LAK on r²SCAN geometries run on reduced-density amorphous InGaZnO4 (ρ = 5.53 g cm⁻³), O atom (neighbours Ga at 1.88 Å (which has 4 O), Zn at 2.00 Å (4 O), Zn at 2.13 Å (4 O), In at 2.26 Å (4 O); 3.31 Å from the defect) at an O vacancy (charge +1; the missing O was bonded to 2 In and 1 Ga; nearest metals In at 1.9 Å, In at 2.2 Å, Ga at 2.9 Å, Ga at 3.2 Å and Zn at 3.2 Å) (remark: not checked against measurements; a learned potential made the glass; this form is never the stable one in HSE06) finished: isotropic ¹⁷O hyperfine coupling = -49.8 MHz, principal ¹⁷O hyperfine value (smallest in size) = -38.4 MHz, principal ¹⁷O hyperfine value (middle in size) = -38.6 MHz, principal ¹⁷O hyperfine value (largest in size) = -72.3 MHz
DFT-r2SCAN run on amorphous Ga-Zn oxide (Ga:Zn = 1:1), O atom (neighbours Ga at 1.75 Å (which has 3 O), Ga at 1.78 Å (4 O); 3.68 Å from the defect) at an O vacancy holding one H (charge 0; as H on metal; the missing O was bonded to 2 Ga and 2 Zn; nearest metals Zn at 1.9 Å, Ga at 2.1 Å, Ga at 2.1 Å, Zn at 2.3 Å and Zn at 3.2 Å) (remark: not checked against measurements; a learned potential made the glass; this form is never the stable one in HSE06) finished: isotropic ¹⁷O hyperfine coupling = -22.3 MHz, principal ¹⁷O hyperfine value (smallest in size) = 4.4 MHz, principal ¹⁷O hyperfine value (middle in size) = 5.1 MHz, principal ¹⁷O hyperfine value (largest in size) = -76.4 MHz
LAK on r²SCAN geometries run on a-In–Ga–Zn–O with cation ratio In:Ga:Zn = 2:1:2, O atom (neighbours Zn at 2.01 Å (which has 4 O), In at 2.13 Å (4 O), In at 2.17 Å (5 O), Zn at 2.24 Å (5 O); 3.65 Å from the defect) at an O vacancy (charge +1; the missing O was bonded to 3 In; nearest metals In at 2.1 Å, In at 2.2 Å, In at 2.6 Å, In at 3.3 Å and Zn at 3.5 Å) (remark: not checked against measurements; a learned potential made the glass; this form is never the stable one in HSE06) finished: isotropic ¹⁷O hyperfine coupling = -32.3 MHz, principal ¹⁷O hyperfine value (smallest in size) = -22.6 MHz, principal ¹⁷O hyperfine value (middle in size) = -22.7 MHz, principal ¹⁷O hyperfine value (largest in size) = -51.6 MHz
DFT-r2SCAN run on amorphous In-Ga oxide (In:Ga = 2:1), O atom (neighbours In at 2.10 Å (which has 5 O), In at 2.12 Å (3 O), In at 2.21 Å (5 O), In at 2.37 Å (5 O); 4.89 Å from the defect) at an O vacancy holding one H (charge 0; as H on metal; the missing O was bonded to 2 In and 1 Ga; nearest metals Ga at 1.9 Å, In at 2.2 Å, In at 2.3 Å, In at 3.4 Å and In at 3.5 Å) (remark: not checked against measurements; a learned potential made the glass; this form is never the stable one in HSE06) finished: isotropic ¹⁷O hyperfine coupling = -68.0 MHz, principal ¹⁷O hyperfine value (smallest in size) = -54.0 MHz, principal ¹⁷O hyperfine value (middle in size) = -54.0 MHz, principal ¹⁷O hyperfine value (largest in size) = -97.0 MHz
LAK on r²SCAN geometries run on a-In–Ga–Zn–O with cation ratio In:Ga:Zn = 3:1:2, O atom (neighbours Zn at 1.95 Å (which has 4 O), Ga at 2.14 Å (5 O), In at 2.19 Å (6 O), In at 2.24 Å (6 O); H at 2.24 Å; 2.24 Å from the defect) at interstitial H (charge 0; as H on metal; nearest metals Zn at 1.7 Å, In at 2.6 Å, In at 2.7 Å, Zn at 3.0 Å and Ga at 3.0 Å) (remark: a learned potential made the glass; the structure isn't a minimum in HSE06; this form is never the stable one in HSE06) finished: isotropic ¹⁷O hyperfine coupling = -40.6 MHz, principal ¹⁷O hyperfine value (smallest in size) = -24.3 MHz, principal ¹⁷O hyperfine value (middle in size) = -24.9 MHz, principal ¹⁷O hyperfine value (largest in size) = -72.7 MHz
DFT-r2SCAN run on amorphous In-Ga-Zn oxide (In:Ga:Zn = 3:2:1), O atom (neighbours Ga at 1.86 Å (which has 3 O), In at 2.05 Å (6 O), In at 2.26 Å (6 O); 3.06 Å from the defect) at an O vacancy holding two H (charge +1; as H2; the missing O was bonded to 2 In, 1 Ga and 1 Zn; nearest metals Ga at 2.0 Å, Zn at 2.6 Å, In at 2.8 Å, In at 3.1 Å and In at 3.6 Å) (remark: not checked against measurements; a learned potential made the glass; it may ionize in a larger cell; this form is never the stable one in HSE06) finished: isotropic ¹⁷O hyperfine coupling = -73.0 MHz, principal ¹⁷O hyperfine value (smallest in size) = -63.2 MHz, principal ¹⁷O hyperfine value (middle in size) = -63.9 MHz, principal ¹⁷O hyperfine value (largest in size) = -91.8 MHz
HSE06 on r²SCAN geometries run on a-GaZnO (Ga:Zn = 5:1), O atom (neighbours Ga at 1.87 Å (which has 4 O), Ga at 1.87 Å (4 O), Ga at 1.89 Å (4 O); 2.83 Å from the defect) at an O vacancy holding one H (charge 0; as H on metal; the missing O was bonded to 3 Ga; nearest metals Ga at 1.7 Å, Ga at 1.8 Å, Ga at 2.0 Å, Ga at 3.2 Å and Ga at 3.5 Å) (remark: not checked against measurements; a learned potential made the glass; this form is never the stable one in HSE06) finished: isotropic ¹⁷O hyperfine coupling = -76.1 MHz, principal ¹⁷O hyperfine value (smallest in size) = -68.0 MHz, principal ¹⁷O hyperfine value (middle in size) = -68.6 MHz, principal ¹⁷O hyperfine value (largest in size) = -91.8 MHz
DFT-r2SCAN run on a-InGaO (In:Ga = 1:2), O atom (neighbours Ga at 1.86 Å (which has 3 O), Ga at 1.89 Å (4 O), Ga at 2.00 Å (4 O); 2.86 Å from the defect) at an O vacancy (charge +1; the missing O was bonded to 1 In and 2 Ga; nearest metals Ga at 1.5 Å, Ga at 2.1 Å, In at 2.2 Å, Ga at 3.4 Å and Ga at 3.4 Å) (remark: not checked against measurements; a learned potential made the glass; this form is never the stable one in HSE06) finished: isotropic ¹⁷O hyperfine coupling = -33.5 MHz, principal ¹⁷O hyperfine value (smallest in size) = -17.6 MHz, principal ¹⁷O hyperfine value (middle in size) = -18.3 MHz, principal ¹⁷O hyperfine value (largest in size) = -64.6 MHz
LAK on r²SCAN geometries run on a-In–Ga–Zn–O with cation ratio In:Ga:Zn = 1:4:1, O atom (neighbours Ga at 1.89 Å (which has 4 O), Ga at 1.98 Å (4 O), In at 2.15 Å (5 O), In at 2.39 Å (6 O); 2.85 Å from the defect) at an O vacancy (charge +1; the missing O was bonded to 1 In, 2 Ga and 1 Zn; nearest metals Ga at 1.8 Å, In at 2.3 Å, Zn at 2.7 Å, Ga at 2.8 Å and Zn at 3.2 Å) (remark: not checked against measurements; a learned potential made the glass; this form is never the stable one in HSE06) finished: isotropic ¹⁷O hyperfine coupling = -91.0 MHz, principal ¹⁷O hyperfine value (smallest in size) = -79.0 MHz, principal ¹⁷O hyperfine value (middle in size) = -79.0 MHz, principal ¹⁷O hyperfine value (largest in size) = -116 MHz
DFT-r2SCAN run on a-In–Ga–Zn–O with cation ratio In:Ga:Zn = 4:1:1, O atom (neighbours Zn at 1.93 Å (which has 4 O), In at 2.11 Å (5 O), In at 2.14 Å (5 O); H at 2.25 Å; 2.25 Å from the defect) at interstitial H (charge 0; as H on metal; nearest metals Zn at 1.7 Å, In at 2.5 Å, In at 2.7 Å, Zn at 2.9 Å and In at 3.1 Å) (remark: a learned potential made the glass; the structure isn't a minimum in HSE06; this form is never the stable one in HSE06) finished: isotropic ¹⁷O hyperfine coupling = -52.0 MHz, principal ¹⁷O hyperfine value (smallest in size) = -22.0 MHz, principal ¹⁷O hyperfine value (middle in size) = -22.0 MHz, principal ¹⁷O hyperfine value (largest in size) = -113 MHz
DFT-r2SCAN run on a-In–Ga–Zn–O with cation ratio In:Ga:Zn = 1:3:6, O atom (neighbours Zn at 1.87 Å (which has 4 O), Zn at 1.90 Å (3 O), Zn at 1.91 Å (4 O); 2.73 Å from the defect) at an O vacancy (charge +1; the missing O was bonded to 4 Zn; nearest metals Zn at 1.9 Å, Zn at 2.0 Å, Zn at 2.8 Å, Zn at 2.9 Å and Zn at 3.2 Å) (remark: not checked against measurements; a learned potential made the glass; this form is never the stable one in HSE06) finished: isotropic ¹⁷O hyperfine coupling = -52.7 MHz, principal ¹⁷O hyperfine value (smallest in size) = -39.1 MHz, principal ¹⁷O hyperfine value (middle in size) = -39.4 MHz, principal ¹⁷O hyperfine value (largest in size) = -79.6 MHz
DFT-r2SCAN run on a-In–Ga–Zn–O with cation ratio In:Ga:Zn = 5:1:3, O atom (neighbours Ga at 1.81 Å (which has 4 O), Zn at 1.94 Å (4 O), In at 2.27 Å (5 O); 2.98 Å from the defect) at an O vacancy (charge +1; the missing O was bonded to 4 In; nearest metals In at 2.0 Å, In at 2.0 Å, In at 2.3 Å, In at 3.6 Å and In at 3.7 Å) (remark: not checked against measurements; a learned potential made the glass; it may ionize in a larger cell; this form is never the stable one in HSE06) finished: isotropic ¹⁷O hyperfine coupling = -49.4 MHz, principal ¹⁷O hyperfine value (smallest in size) = -40.9 MHz, principal ¹⁷O hyperfine value (middle in size) = -41.2 MHz, principal ¹⁷O hyperfine value (largest in size) = -66.2 MHz